Computed values

PBEsol with ACBN0's U's gives cesium tetraiodoaluminate (CsAlI4) (P21/c) a ⟨U_p⟩ (ACBN0, most electronegative anion) of 4.7 eV. r2SCAN+D4 predicts that carbonyl sulfide (COS) (R3m) has a theoretical density of 1.58 g cm⁻³. r2SCAN+rVV10 predicts that Y7Rh5Te8 (Amm2) has a magnetic moment of 0.0 Bohr magnetons per atom. r²SCAN gives Nb2V4BeAl (P4/mmm) a theoretical density of 5.95 g cm⁻³, an energy relative to competing phases of 105 meV/atom, a cohesive energy of 5.00 eV/atom and a total DOS at the Fermi energy of 1.05 per eV per atom.